Within DFT (PBEsol), Li substituting for Pd in Sr2Pd (I4/mmm) (1 in 9) is found to have a substitution energy of 1.30 eV.
Ni3Pd3C2 (C2) was studied in AM05, where its computed band gap equals 0.00 eV.
Cadmium substituting for zinc in BaSr2Zn (C2/m) (1 in every 8 substituted) was studied in DFT (PBEsol), where its near-Fermi-level density of states (DOS, window half-width ≈ 0.4 eV) equals 1.008 states/eV per atom.
Within DFT (PBEsol), the (100) surface of AuCu3 (I4/mmm) (3.7 Å film) is found to have a near-Fermi-level density of states (DOS, window half-width ≈ 0.2 eV) of 0.347 states/eV per atom.
The (11-20) surface of Sr3SSe2 (P-3m1) (4.3 Å film) was studied in r2SCAN+D3(BJ)-ATM, where its surface energy per unit area equals 0.80 J/m2.
A neutral missing aluminum atom (site 4 of 5) in InAl5As5Sb (Cm) (simulation box of 36 atoms) was studied in HISS, where its computed largest eigenvalue gap in the neighborhood of the Fermi level equals 1.024 eV.
The (11-20) surface of PtNi2Si3 (R3m) (3.7 Å film) was studied in r2SCAN meta-GGA (remark: doubtful: the cells may differ in a second way, such as a distortion that only some of them made, so their differences needn't come from the stated change), where its surface energy per unit area equals 1.46 J/m2.
Within EAM (force field), WPd4(10-11) (R-3m) (7.1 Å thick film) is found to have a surface energy per unit area of 1.81 J/m2.
Within r2SCAN meta-GGA, Ti4GeSi (P4/mcc) is found to have an a-axis lattice constant of 6.158 Å and a c of 4.996 Å.
Within MS1, NiAuAgIn2(11-20) (P3m1) (8.8 Å thick film) is found to have an E_vac − E_F of 4.40 eV.
Within r2SCAN meta-GGA, BaPt3As(100) (Cmcm) (12.7 Å thick film) is found to have a computed band gap of 0.00 eV.
SrSnTeO6(11-20) (P312) (8.0 Å thick film) was studied in SCAN+rVV10 (remark: doubtful: it includes the strain energy of another functional's geometry), where its surface energy per unit area equals 1.52 J/m2.
Nb2B3 (Cmcm) was studied in r2SCAN meta-GGA, where its near-Fermi-level density of states (DOS, window half-width ≈ 0.4 eV) equals 0.275 states/eV per atom.
A neutral missing palladium atom in YPdGa2Al4 (P4/mmm) (supercell size: 32 atoms, reference: pure elements) was studied in r2SCAN meta-GGA, where its formation energy E_f equals 3.39 eV.
A neutral missing gallium atom (6-fold site) in In3Ga3S8 (Imm2) (simulation box of 28 atoms) was studied in r2SCAN meta-GGA, where its mean outward displacement of first-shell atoms from the defect site equals 0.067 Å and its greatest distance moved by any host atom equals 0.227 Å.
A neutral selenium-on-tellurium antisite defect in WSeTe (Pmmn) (simulation box of 24 atoms) was studied in HISS, where its computed largest eigenvalue gap in the neighborhood of the Fermi level equals 1.375 eV and its computed electronic gap between occupied and empty levels equals 1.375 eV.